Crystal	Space group	System	Method	Remark	Result
La2InGe2	P4/mbm, No. 127	geometry optimized at the r²SCAN level	DFT-PBEsol	-	(ρ₀λ)_a, constant mean free path 31.3 ×10⁻¹⁶ Ω m²; c-axis ρ₀λ figure of merit in the constant-mean-free-path approximation 15.2 ×10⁻¹⁶ Ω m²; resistivity scaling figure of merit ρλ (constant-λ approximation, from orientation-averaged σ) 23.2 ×10⁻¹⁶ Ω m²
reaction Ir(MeCp)(cod)(g) + 14 (CH3)2NNH2(g) → Ir(s) + 14 CH3NCH2(g) + 14 HCN(g) + 47/2 H2(g)	-	cod: 1,5-cyclooctadiene	optB88-vdW//rev-vdW-DF2	this method missed its lab check, putting depositions too far uphill	electronic reaction energy ΔEr 23.97 eV; free energy change of the reaction at 200 °C, 1 bar of each gas -8.50 eV; free energy change of the reaction at 300 °C, 1 bar of each gas -13.84 eV; free energy change of the reaction at 400 °C, 1 bar of each gas -19.25 eV
atomic F adsorbed on bare 4H-SiC(11-20)	-	coverage 0.93 per nm²	ωB97M-V//r2SCAN+rVV10	the same calculation in r2SCAN+rVV10 missed its lab check	binding energy to the surface (negative if bound) -5.22 eV; E_ads (vs. ½ F2) -4.40 eV
alpha-quartz SiO2	-	Mg-on-Si substitution, charge -2, atom: O with 1 Si at 1.55 Å and 1 Mg at 1.90 Å, 1.9 Å from the defect	r2SCAN ΔSCF	such values missed their lab check	O 1s XPS chemical shift relative to the defect-free host -4.33 eV; initial-state O 1s binding-energy shift with respect to the pristine crystal -4.06 eV; final-state relaxation contribution to the O 1s BE shift from the perfect-lattice value -0.27 eV